Calculated properties

With DFT-PBE, we obtain for CaCdF₄ (space group R-3m) (+1.5% biaxial strain parallel to (10-10)) (remark: doubtful) a hole effective mass (harmonic mean over directions) of 4.029 m0.
With DFT-PBEsol, we obtain for BrCdHgP (space group Pmm2) (at 8 GPa) a hole effective mass (harmonic mean over directions) of 1.072 m0.
Calculations on AgRb₅Se₃ (space group P-62m) with revPBE+D3(BJ) (remark: doubtful) yield a hole effective mass (harmonic mean over directions) of 2.655 m0.
With rSCAN, we obtain for cubic AlLaO₃ (biaxially strained by +2.4% in the (111) plane, cell otherwise fixed) a hole effective mass (harmonic mean over directions) of 0.934 m0.
With PBE+D3(BJ), we obtain for AlAsGa₃P₃ (space group Cm) (+1.5% biaxial strain parallel to (001)) a hole effective mass (harmonic mean over directions) of 0.197 m0.
With LAK, we obtain for AlO₃Sc (space group Cm) (-2.4% strain along [100], no Poisson relaxation) (remark: doubtful) a hole effective mass (harmonic mean over directions) of 1.502 m0.
Calculations on GeMg₂O₆Si (space group Cc) (uniaxial [010] strain of +1.2%) with DFT-PBE yield a hole effective mass (harmonic mean over directions) of 4.153 m0, an elastic strain energy of 0.417 meV atom⁻¹ and an applied uniaxial stress (σ > 0 for tension) of 1.158 GPa.
With DFT-PBEsol, we obtain for Al₂InN₄Y (space group R3m) a hole effective mass (harmonic mean over directions) of 0.651 m0.